Computed values

Formula	Space group	Case	Method	Remark	Result
4H-SiC	P63mc	Sc on Si's site next to interstitial F, in its lowest form at each charge	HSE06	not checked against measurements	relaxation volume for q = +1, E_F at the VBM 18.5 Å3; relaxation volume for q = +1, E_F at the CBM 18.9 Å3; dE_f/dε_∥ ((001) biaxial strain, tension positive, charge state +1, E_F = E_VBM) -434 meV/%; lowest slope of formation energy vs. tensile strain among defect orientations, uniaxial stress along [100], charge +1, Fermi level at the valence band maximum -176 meV/%; upper limit over orientations of the formation energy vs. tensile strain slope, uniaxial stress along [100], charge +1, Fermi energy at the valence band edge -164 meV/%
wurtzite GaN	P63mc	Mn on Ga's site next to a vacancy of N, charge +1, spin 2, about Cs symmetry, nucleus: Ga with 3 N at 1.93 to 1.95 Å, 3.26 Å from the atom with the most spin, mean of 2 alike	HSE06	the isotropic part lacks core polarization	isotropic hf interaction constant a of ⁶⁹Ga 14.0 MHz; Ga-69 dipolar hyperfine constant A_dip (A∥ = A_iso + 2A_dip) 1.27 MHz
surface reaction CH3CH(CH3)OH_ads → CH3CH(CH3)O_ads + H_ads on Ru(0001) with 9.8 × 10¹⁴ cm⁻² of preadsorbed CO	-	1.02 nm² cell	harmonic transition-state theory on RPBE//rev-vdW-DF2	the barrier may be too high, as the path starts above the reactants' lowest state; any barrier to entering the layer is left out; may be too fast, as any rise to the separated fragments isn't counted	log10 of the reactive sticking probability at 300 °C, assuming no blocking by the layer -20.0
amorphous oxide of In and Zn in the atomic ratio 1:2	-	O atom (bonded to 4 Zn; 2.78 Å from the defect) at interstitial H (charge +1; as a hydroxyl; nearest metals Zn at 2.4 Å, Zn at 2.5 Å, Zn at 2.6 Å, Zn at 2.7 Å and In at 2.7 Å)	r2SCAN	not checked against measurements; a learned potential made the glass; without the cell's charged background, about 0.2 eV higher per unit of positive charge; with the core hole its sign may differ	initial-state O 1s core-level binding energy shift relative to the O average in the defect-free film -0.26 eV; O 1s BE shift (initial state only, same atom, defective minus pristine) 0.15 eV
α-cristobalite SiO2(101) with 4.9 single silanols per nm²	-	reaction O-AlBr2* + H2O → O-AlBr(OH)* + HBr (co-reactant's ligand exchange; following O-H* + AlBr3 → O-AlBr2* + HBr; the grafted Al is bonded to one O and one OH of the surface), 1.63 nm² cell	r2SCAN+rVV10	not checked against measurements	reaction energy after byproduct desorption, relative to the separated reactants 0.55 eV; E(separated products) − E(separated reactants) at the best site found 0.07 eV
wurtzite AlN	P63mc	P on Al's site, charge -2, P relaxed off the site	r2SCAN + T-matrix	not checked against measurements; the defect's scattering is probably a little low; a charged defect's resonance can depend on the cell's size	lowest phonon scattering resonance frequency (sharp or broad) from phase-shift analysis 3.1 THz
amorphous InGaZnO4 with 6.9 OH per nm²	-	band of the skeletal bend at SiH2 bonded to N and O (mixed with the skeletal bend at C bonded to three C and N; rock of CH3 bonded to C; one mode per cell) at the reacting site before the step O-H* + O-SiH2(NHtBu)* → (O)2SiH2* + tBuNH2 (earlier: SiH2(NHtBu)2 binds at O-H and loses NHtBu as tBuNH2), 1.2 nm² cell	rev-vdW-DF2	not checked against measurements; one small patch, and a learned potential made the glass	integrated IR absorption intensity per cell, polarised along the surface normal 1.5 km/mol
amorphous 4:2:3 indium-gallium-zinc oxide	-	Zn atom (with a share of the trapped electrons; neighbours O at 1.91, 1.98 and 2.33 Å; nearest metal Ga at 2.50 Å; 1.72 Å from the defect) at an O vacancy (charge 0; the missing O was bonded to 1 In, 1 Ga and 2 Zn; nearest metals Ga at 1.5 Å, Zn at 1.7 Å, Zn at 2.1 Å, In at 2.4 Å and Zn at 3.4 Å)	r2SCAN	a learned potential made the glass	Δn_s in the atomic sphere relative to the same atom without the defect 0.05